Computed values

We ran r²SCAN+rVV10 on the etch step CH3F(g) → CH3 (on 1 O) + F (on 1 Al), with the surface's O-Al and O-Al formed, and O-Al parted (CH3F breaking its C-F bond) on bare amorphous Al2O3 (1.11 nm² cell) (remark: one patch of a glass that a learned potential made; charges from the smooth valence density) and found that its Bader charge of the reacting Al atom at the transition state is 2.49 e, its Bader charge of the reacting O atom at the transition state is -1.62 e, its Bader charge of the reacting C atom at the transition state is 0.02 e and its Bader charge of the reacting F atom at the transition state is -0.77 e.
When the reaction O-AlMe(OiPr)* + H2O → O-Al(OH)(OiPr)* + CH4 (co-reactant's ligand exchange; following O-H* + AlMe2(OiPr) → O-AlMe(OiPr)* + CH4; the grafted Al is bonded to two O of the surface) on (-111) surface of monoclinic ZrO2, hydroxylated with 4.5 bridging OH per nm² (lateral cell size 1.33 nm²) is calculated with r²SCAN+rVV10 (remark: charges from the smooth valence density), the Bader charge of the reacting Al atom at the transition state is 2.46 e, the Bader charge of the reacting C atom at the transition state is -0.56 e, the Bader charge of the reacting O atom at the transition state is -1.40 e and the Bader charge of the reacting H atom at the transition state is 0.50 e.